Computed values

Zr2Ge (I4/mcm), (111) surface / GGA-PBEsol / surface formation energy: 2.1 J/m2
(100) orthorhombic Sc5Si2Sb2 surface (Cmce, no. 64) / r2SCAN+rVV10 / surface formation energy: 0.9 J/m2
(310) cubic TiTa3N4 surface (Pm-3m, no. 221) / r²SCAN (remark: perhaps lowered by a distortion) / surface formation energy: 1.6 J/m2
(11-26) rhombohedral HgIn4As4Se surface (R3m, no. 160) / r2SCAN+rVV10 (remark: perhaps lowered by a distortion) / surface formation energy: 0.8 J/m2
(100) cubic Fe2TiIn surface (Fm-3m, no. 225) / r²SCAN / surface formation energy: 1.4 J/m2
(10-10) titanium tin carbide MAX phase surface / r²SCAN / surface formation energy: 1.6 J/m2
ReGe2 (C2/m), (20-1) surface / r²SCAN / surface formation energy: 1.3 J/m2
(11-1) monoclinic AgCd2InS4 surface (Cm, no. 8) / r2SCAN+rVV10 / surface formation energy: 0.5 J/m2